Simulation summary

hexagonal lanthanum oxide, complex formed by a substitutional Si impurity at the La site and a substitutional Zr impurity at the La site; r²SCAN (remark: the host may rearrange around Si_La–Zr_La(+3)); trap level Et − Ev (+3/+2) -0.19 eV
Ta2As (tantalum arsenide) (space group No. 58), (110) surface plane, outermost layer Ta2As, subsurface Ta; r²SCAN; electron work function 4.46 eV
wolframite-type iron(III) niobate(010), outermost layer 2 O, subsurface Fe; r²SCAN+U; mean in-plane tensile surface stress 2.0 N/m
Mg-Rh-Pd compound Mg3RhPd2 (space group No. 123), (100) surface plane, outermost layer a half layer of Mg, subsurface RhPd2; r²SCAN; surface relaxation Δz of the outer Mg atoms (relative to the slab center, outward positive) -0.12 Å
PdU2S4 (palladium uranium sulfide) (space group No. 43), (121) surface plane, outermost layer U, subsurface 3 S and, on the other side, outermost layer S, subsurface Pd2US; r²SCAN; surface energy γ̄ (mean of top and bottom surfaces) 0.77 J/m2; mean direction-averaged surface stress (tensile positive) 0.9 N/m
C (space group R-3m); r²SCAN+rVV10; energy of exfoliation 22.4 meV/Å^2; E_exf per atom 59 meV per atom; single-layer work function Φ 4.26 eV; layer height h from lowest to highest nucleus 0 Å; lattice strain on going from bulk to free-standing monolayer 0.0 %
alpha-Bi2O2(SeO3), substitutional S impurity at the O site, 8d: 0.42, 0.15, 0.17; DD-RSH-CAM; trap level Et − Ev (0/−2) 3.62 eV; trap depth Ec − Et (0/−2) 1.26 eV
In0.108Ga0.892P (space group F-43m), random alloy; r²SCAN+rVV10; mean nearest-neighbor In–P bond distance 2.51 Å; mean nearest-neighbor Ga–P bond distance 2.36 Å
2H-tungsten diselenide, interstitial W; DD-RSH-CAM; trap level Et − Ev (−1/−2) 1.36 eV; trap depth Ec − Et (−1/−2) 0.16 eV
K2Co(CO3)2·4H2O(100) (space group No. 14), outermost layer H, subsurface O, from the bulk band edges; HSE; ionisation energy 5.90 eV
Al3.75Fe0.25C3 (space group No. 166), statistically disordered mixed crystal; r²SCAN; mean magnitude of ms(Fe) inside atomic spheres 3.12 μB
Sr2Pt3AuSi4 (strontium platinum gold silicide) (space group No. 115), (100) surface plane, outermost layer SrPt2Si2, subsurface SrPtAuSi2; r²SCAN; electron work function 3.88 eV